Simulation summary

compound, space group, system, expt., method, result
TaZn3, Pm-3m, -, -, r²SCAN, "density 10.63 g/cm3; average nearest-neighbor distance ⟨dNN⟩ 2.751 Å; lattice parameter a 3.890 Å; ⟨dNN⟩ (Zn site, 12-fold coordination) 2.751 Å"
Co4NbTi, F-43m, -3% isotropic strain within the (110) plane, -, GGA-PBEsol, density 9.073 g/cm3; average nearest-neighbor distance ⟨dNN⟩ 2.390 Å; minimum first-shell distance around Co 2.253 Å; distance from Co to its farthest first-shell neighbor 2.400 Å; relative change in the (110) interplanar spacing 2.385 %
AlGaInSb3, Imm2, -, -, GGA-PBEsol, "density 5.189 g/cm3; average nearest-neighbor distance ⟨dNN⟩ 2.692 Å; lattice parameter a 4.427 Å; unit cell dimension b 4.433 Å; lattice constant c 18.81 Å; ⟨dNN⟩ (Sb site, 4-fold coordination) 2.715 Å"
BaClPSn, R3m, -, -, GGA-PBEsol, "density 4.336 g/cm3; average nearest-neighbor distance ⟨dNN⟩ 2.912 Å; lattice parameter a 4.250 Å; lattice constant c 23.68 Å; ⟨dNN⟩ (Sn site, 6-fold coordination) 3.248 Å"
Se5TaV, I4mm, -, -, GGA-PBEsol, "density 4.107 g/cm3; average nearest-neighbor distance ⟨dNN⟩ 2.333 Å; lattice parameter a 6.576 Å; lattice constant c 11.72 Å; ⟨dNN⟩ (Se site, 2-fold coordination) 2.387 Å"
GeMgO2, Cmc2_1, -, -, rev-vdW-DF2, "density 4.445 g/cm3; average nearest-neighbor distance ⟨dNN⟩ 1.943 Å; lattice parameter a 4.292 Å; unit cell dimension b 4.511 Å; lattice constant c 9.954 Å; ⟨dNN⟩ (Mg site, 4-fold coordination) 2.119 Å"
Mg3SeTe2, Imm2, -, -, r²SCAN, "density 3.634 g/cm3; average nearest-neighbor distance ⟨dNN⟩ 2.653 Å; lattice parameter a 4.446 Å; unit cell dimension b 13.35 Å; lattice constant c 6.267 Å; ⟨dNN⟩ (Mg site, 4-fold coordination) 2.724 Å"
Al3N6Sc2Y, Cm, -, -, GGA-PBEsol, density 4.592 g/cm3; average nearest-neighbor distance ⟨dNN⟩ 2.091 Å; lattice parameter a 15.91 Å; unit cell dimension b 3.077 Å; lattice constant c 5.380 Å; lattice angle β of the conventional cell 109.3 degrees
Ge2Si2Ti3V, Pm, -, -, r²SCAN, density 5.506 g/cm3; average nearest-neighbor distance ⟨dNN⟩ 2.495 Å; lattice parameter a 4.985 Å; unit cell dimension b 3.660 Å; lattice constant c 6.547 Å; lattice angle β of the conventional cell 90.55 degrees
GaO3Ti, Pm-3m, -, -, GGA-PBE, "density 4.724 g/cm3; average nearest-neighbor distance ⟨dNN⟩ 2.098 Å; lattice parameter a 3.875 Å; ⟨dNN⟩ (Ga site, 12-fold coordination) 2.740 Å"
zincblende CdSe, -, -, "density = 5.674 g/cm³ (sphalerite), a = 6.05 Å (cubic, 300 K)", GGA-PBE, "density 5.337 g/cm3; average nearest-neighbor distance ⟨dNN⟩ 2.684 Å; lattice parameter a 6.199 Å; ⟨dNN⟩ (Se site, 4-fold coordination) 2.684 Å"
AlN6Sc5, R3, -, -, GGA-PBE, "density 3.579 g/cm3; average nearest-neighbor distance ⟨dNN⟩ 2.058 Å; lattice parameter a 6.313 Å; lattice constant c 13.54 Å; ⟨dNN⟩ (Sc site, 4-fold coordination) 2.155 Å"
SbSc3Se3Te3, Pm, -, -, PBE+D3(BJ), density 5.403 g/cm3; average nearest-neighbor distance ⟨dNN⟩ 2.736 Å; lattice parameter a 6.958 Å; unit cell dimension b 4.002 Å; lattice constant c 9.954 Å; lattice angle β of the conventional cell 103.7 degrees
Cd2STe, Pmmn, -, -, GGA-PBEsol, "density 6.848 g/cm3; average nearest-neighbor distance ⟨dNN⟩ 2.732 Å; lattice parameter a 3.955 Å; unit cell dimension b 5.755 Å; lattice constant c 8.193 Å; ⟨dNN⟩ (Cd site, 6-fold coordination) 2.863 Å"
rocksalt AsSc, Fm-3m, +2% isotropic strain within the (001) plane, -, GGA-PBE, density 4.661 g/cm3; average nearest-neighbor distance ⟨dNN⟩ 2.726 Å; minimum first-shell distance around As 2.726 Å; distance from As to its farthest first-shell neighbor 2.799 Å; relative change in the (001) interplanar spacing -0.659 %
cubic perovskite CoO3Sr, Pm-3m, -, "density = 5.605 g/cm³ (perovskite, from unit-cell volume), a = 3.836 Å (cubic perovskite, polycrystal, high-pressure synthesis)", GGA-PBEsol, "density 6.035 g/cm3; average nearest-neighbor distance ⟨dNN⟩ 2.040 Å; lattice parameter a 3.769 Å; ⟨dNN⟩ (Co site, 6-fold coordination) 1.884 Å"